First-principles data

formula & space group & case & functional & remark & result \\
\hline
stannite CdCu$_2$SiTe$_4$ & - & - & r2SCANh & - & theoretical energy band gap 1.32 eV \\
Cu2ZnSnS4 & I-42m & - & LAK & - & theoretical energy band gap 0.60 eV \\
K$_4$NaCsI$_6$ & C2/m & - & DFT (PBEsol) & - & mean Na–neighbor distance (6 nearest neighbors) 3.368 Å; mean Cs–neighbor distance (6 nearest neighbors) 3.679 Å \\
ordered KAuSe$_{1.5}$S$_{0.5}$ & Amm2 & - & DFT (PBEsol) & - & frequency of the lowest Γ-point optical mode (negative values denote imaginary frequencies) 19.98 1/cm \\
CoYLa & Immm & - & DFT (r2SCAN) & - & frequency of the lowest Γ-point optical mode (negative values denote imaginary frequencies) 54.82 1/cm \\
KNaH4N2 & Pm & - & SCAN+rVV10 & doubtful: the cell isn't fully relaxed & electron effective mass m* 0.44 m_e \\
MoTi$_3$Si$_2$ & Fmm2 & +2% uniaxial strain along [010], other dimensions held & hybrid DFT (HSE06) & - & theoretical energy band gap 0.00 eV \\
L11 PtCu & R-3m & at 9 GPa & DFT (r2SCAN) & without LO-TO splitting & highest Γ-point phonon frequency 263 1/cm \\
WCaO$_4$ & I4$_1$/a & +2% uniaxial strain along [001] & RS-DDH & - & theoretical smallest direct gap 6.753 eV \\
ordered Ba$_{0.5}$Sr$_{0.5}$AlGaO$_4$ & P-3 & +1% biaxial strain in the (0001) plane & DFT (r2SCAN) & - & strain perpendicular to the (0001) plane -0.771 % \\
Li$_6$OTe$_2$ & Fm-3m & - & SevenNet-l3i5 (machine-learned potential) & - & frequency of the lowest Γ-point optical mode (negative values denote imaginary frequencies) 73.72 1/cm \\
Ni$_3$La$_2$Ge & P-6m2 & - & hybrid DFT (HSE06) & doubtful: it includes the strain energy of another functional's geometry & ΔE$_f$ -0.50 eV per atom \\